Calculated properties

DFT (r2SCAN) gives a (0001)-oriented surface of Li₃LaAs₂ (P3̄m1) a surface energy σ of 0.6 J m-2. DFT (r2SCAN) predicts that the (10-1) surface of Ca3Cd(O2)4 (P2) has a surface energy σ of 0.6 J m-2. DFT (r2SCAN) gives a (100)-oriented surface of Y₃Ni₈Ge₈ (I4/mmm) (NSP calculation) a surface energy σ of 1.3 J m-2. DFT (r2SCAN) predicts that the (100) surface of NaCuZnSiS4 (I-4) has a surface energy σ of 0.4 J m-2.